First-principles data

Within r²SCAN, pararammelsbergite (nickel diarsenide) is found to have a density of 7.21 g/cm³, an energy above competing phases of -53 meV/atom, a cohesive energy of 3.73 eV/atom and a states at Fermi level of 0.14 per eV per atom. Experiment gives NiAs2 (Pbca) a density of 7.244 g/cm³ (pararammelsbergite, 298 K, X-ray diffraction). perovskite scandium chromite was studied in r2SCAN+U+rVV10, without spin-orbit coupling, over all directions, where its mean electron mass equals 1.73 m_e.